{"formula": "BaCuO2", "sg": "P3121", "case": "neutral O interstitial, 36-atom cell, from the pure elements", "xc": "MACE-MPA-0 (machine-learned potential)", "defect formation enthalpy ΔHf [eV]": -1.17}
{"formula": "Nb2Fe", "sg": "No. 139", "case": "(100) face, 4.7 Å film", "xc": "PBEsol", "theoretical energy band gap [eV]": 0.00}
{"formula": "SnSi4C3Ge2", "sg": "No. 44", "xc": "r2SCAN", "N(E) within ~0.2 eV of EF [states/eV per atom]": 0.144}
{"formula": "Fe2Co3Pd3", "sg": "P3m1", "case": "(11-20) surface, 5.3 Å film", "xc": "SevenNet-0 (machine-learned potential)", "surface formation energy [J/m^2]": 1.58}
{"formula": "ZrCoSi3", "sg": "No. 65", "case": "(100) face, 7.6 Å film", "xc": "PBEsol", "work function [eV]": 4.57}
{"formula": "Ti2Pt3Cu3", "sg": "No. 155", "xc": "EAM (force field)", "G_Hill [GPa]": 36.95, "VRH Young's modulus [GPa]": 103.5, "elastic tensor component C11 [GPa]": 224.9, "elastic tensor component C12 [GPa]": 156.1, "elastic tensor component C13 [GPa]": 147.8, "elastic tensor component C33 [GPa]": 212.3}
{"formula": "Mg5Sc3", "sg": "Cmmm", "case": "Nb substituting for Sc (14-fold site), 1 in 12", "xc": "optPBE-vdW", "N(E) within ~0.4 eV of EF [states/eV per atom]": 0.877}
{"formula": "ordered Mg0.25Cd0.25Zn0.5Se", "sg": "No. 121", "xc": "DD-r2SCANH", "theoretical widest DOS gap near the Fermi level EF [eV]": 2.895, "theoretical HOMO-LUMO gap [eV]": 2.895}
{"formula": "Rb2AgCl7", "sg": "No. 12", "case": "(100) face, 10.0 Å film", "xc": "PET-MAD-S 1.6 (machine-learned potential)", "surface formation energy [J/m^2]": 0.17}
{"formula": "Zr5Te6", "sg": "P-3m1", "case": "S substituting for Te (site 3 of 3), 1 in 18", "xc": "PBEsol", "N(E) within ~0.4 eV of EF [states/eV per atom]": 0.584}
{"formula": "Mg2HfZn3", "sg": "No. 123", "case": "(101) face, 12.0 Å film", "xc": "r2SCAN+D3(BJ)-ATM+SOC", "N(E) within ~0.2 eV of EF [states/eV per atom]": 0.491}
{"formula": "VRh", "sg": "No. 65", "case": "(100) face, 8.6 Å film", "xc": "r2SCAN", "surface formation energy [J/m^2]": 3.08}
{"formula": "Hf2SeSTe2", "sg": "C2/m", "xc": "rev-vdW-DF2", "ΔHf [eV per atom]": -1.16}
{"formula": "cobalt phosphoselenide", "sg": "No. 61", "case": "(001) face, 5.5 Å film", "xc": "r2SCAN", "surface formation energy [J/m^2]": 0.64}
{"formula": "BaCu2HfSe4", "sg": "I222", "case": "(010) surface, 11.5 Å film", "xc": "HSE06", "theoretical lowest direct bandgap [eV]": 2.482}
{"formula": "indium gallium zinc oxide", "sg": "No. 160", "case": "Mg_In center, 1 in 4", "xc": "HSE06", "remark": "doubtful: it includes the strain energy of another functional's geometry", "substitutional energy [eV]": 0.60}
{"formula": "Zn2YIn3Ge2N8", "sg": "No. 5", "xc": "r2SCAN", "mass density [g/cc]": 6.209, "mean nearest-neighbour (NN) spacing [Å]": 1.976, "unit-cell parameter a [Å]": 6.799, "b [Å]": 9.498, "lattice parameter c [Å]": 6.805, "angle β between the conventional lattice vectors a and c [degrees]": 90.07}
{"formula": "MnFe5Ni6", "sg": "C2/m", "xc": "PET-OMat-S (machine-learned potential)", "remark": "without LO-TO splitting", "highest phonon wavenumber at q = 0 (without LO–TO splitting) [cm^-1]": 295}
{"formula": "UWC2", "sg": "Pnma", "case": "(010) surface, 8.0 Å film", "xc": "r2SCAN", "mean nearest-neighbour (NN) spacing [Å]": 2.124, "film thickness measured between the outermost atomic centers [Å]": 6.360, "min. internuclear distance [Å]": 2.030}
{"formula": "CoNi3Cu2Al6", "sg": "No. 38", "case": "Al_Ni⁰ center (site 1 of 3), 24-atom cell, from the pure elements", "xc": "MS-PBEl", "remark": "doubtful: it includes the strain energy of another functional's geometry", "defect formation enthalpy ΔHf [eV]": 1.94}
{"formula": "Ti2NbAl3", "sg": "No. 65", "case": "In_Al center (next to 4 Al, 2 Nb and 6 Ti), 1 in 18", "xc": "GAM", "substitutional energy [eV]": 0.90}
{"formula": "Ta4Cr3C7", "sg": "R3", "case": "V substituting for Ta (site 1 of 2), 1 in 8", "xc": "PBEsol", "remark": "doubtful", "N(E) within ~0.4 eV of EF [states/eV per atom]": 0.497, "spin polarization P close to the Fermi level [%]": 12.19, "total magnetic moment per cell [Bohr magnetons]": 3.686, "maximum atom-resolved spin moment [Bohr magnetons]": 1.535}
{"formula": "Au6Zn8Sn", "sg": "No. 148", "case": "Sn_i⁰ center, 30-atom cell", "xc": "PBEsol", "maximum change in position of a host atom [Å]": 2.364}
{"formula": "Sc4AgCu", "sg": "No. 123", "xc": "r2SCAN", "ΔHf [eV per atom]": -0.17}
{"formula": "BaAg2SiSTe3", "sg": "No. 1", "case": "P_S center, 1 in 4", "xc": "PBEsol+D3(BJ)", "remark": "doubtful: it includes the strain energy of another functional's geometry", "substitutional energy [eV]": 1.82}
{"formula": "MgCd3Se2Te2", "sg": "P3m1", "case": "neutral Mg vacancy (next to 3 Se and 1 Te), 48-atom cell, from the pure elements", "xc": "optPBE-vdW", "remark": "doubtful: it includes the strain energy of another functional's geometry", "defect formation enthalpy ΔHf [eV]": 4.22}
{"formula": "CsNaPo", "sg": "No. 129", "case": "(100) face, 5.4 Å film", "xc": "LDA", "conduction band minimum below the vacuum level [eV]": 1.13}
{"formula": "uranium boron carbide", "sg": "No. 63", "case": "(100) face, 5.4 Å film", "xc": "PBEsol+SOC", "N(E) within ~0.2 eV of EF [states/eV per atom]": 1.682}
{"formula": "HfTi2C3", "sg": "No. 139", "xc": "PBEsol", "bulk modulus K [GPa]": 254}
{"formula": "hcp nickel", "case": "Zn_Ni center, 1 in 36", "xc": "PBEsol", "substitutional energy [eV]": -0.49}
{"formula": "Cd5ZnS5Te", "sg": "No. 156", "case": "V_Cd⁰ center (site 5 of 5), 36-atom cell", "xc": "r2SCAN", "remark": "doubtful", "total magnetic moment per cell [Bohr magnetons]": 0.125, "maximum atom-resolved spin moment [Bohr magnetons]": 0.026}
{"formula": "Sr2CaPd4In3", "sg": "C222", "case": "Y substituting for Sr, 1 in 6", "xc": "PBEsol", "N(E) within ~0.4 eV of EF [states/eV per atom]": 0.577}